First-principles data

unsupported 5-cation-layer (111) slab cleaved from ferroelectric o-Hf0.5Zr0.5O2 (Pca21), slab with 1 additional O per side in a 45 Å² cell forming surface peroxide, c as the polar axis, Hf planes alternating with Zr planes by r2SCAN+rVV10 (remark: not checked against measurements) => ratio of mid-film to bulk polar displacement along the bulk polar direction 75 %, modulus of the in-plane polar displacement uIP (cations relative to anions, slab centre) 0.218 Å, cation off-centring towards the positive face, measured relative to the anions at the film centre 0.062 Å
unsupported 6-cation-layer (010) slab cleaved from ferroelectric o-ZrO2 (Pca21), polar axis along [001], (1×2) surface cell, no adsorbates by r2SCAN+rVV10 (remark: not checked against measurements) => ratio of mid-film to bulk polar displacement along the bulk polar direction 43 %, modulus of the in-plane polar displacement uIP (cations relative to anions, slab centre) 0.124 Å, unsigned cation–anion polar displacement along the film normal at mid-thickness 0.002 Å
a free-standing (111) film of 4 cation layers cut from polar orthorhombic (Pca21) HfO2, polar axis c, with 1 × (OH⁻ added on the positive face and H⁺ added on the negative face) per 45 Å² cell by r2SCAN+rVV10 (remark: not checked against measurements) => ratio of mid-film to bulk polar displacement along the bulk polar direction 106 %, modulus of the in-plane polar displacement uIP (cations relative to anions, slab centre) 0.239 Å, cation off-centring towards the positive face, measured relative to the anions at the film centre 0.188 Å